Formula; Symmetry; Theory; E_form [eV/atom]
KAc(SeO3)2; R-3; r2SCAN; -1.88
Na3LuBr6; P-31c, trigonal; r2SCAN+rVV10; -1.90
Mg2RhGeSi; C2/m; r2SCAN; -0.52
WMo; P21/m, monoclinic; r2SCAN; 0.00
MnFeSi2; P4/mmm; r2SCAN; -0.21
NpNF; Pmmn; r2SCAN; -2.78
CsNaThF6; P-3, trigonal; r2SCAN; -3.86
IrAsSe; Pca21, orthorhombic; r2SCAN; -0.62
MgRh2SnO6; R3, rhombohedral; r2SCAN; -1.59
TaMo5; P4/mmm, tetragonal; r2SCAN; -0.09
Sr3AsN; C2/m; r2SCAN+rVV10; -1.08
NaCa2CrCl8; P2/m; r2SCAN+U+rVV10; -2.14
Tl2InUS4; P2/m, monoclinic; r2SCAN+rVV10; -0.98
Yb2Pt; Pnma, orthorhombic; r2SCAN; -0.99
K2HgZn3F12; C2/m, monoclinic; r2SCAN; -2.26
C22H10Cl2F2O4; P21/c, monoclinic; r2SCAN+rVV10; -0.27
Rb3Ag2CaF9; P-3m1; r2SCAN; -2.59
Pt3Ga2Sb; Cmcm, orthorhombic; r2SCAN; -0.61
La2RhAuCd4; Amm2, orthorhombic; r2SCAN; -0.58
Ra(H2S)(SH)2; Pmc21, orthorhombic; r2SCAN+rVV10; -0.75
Y3MnCo8; R3m, rhombohedral; r2SCAN; -0.10
LaNiCu11; C2/m, monoclinic; r2SCAN; -0.06
Ca2Pt2ZnAl; Ibam, orthorhombic; r2SCAN; -0.92
Ca2IrZn7; P-4m2, tetragonal; r2SCAN; -0.28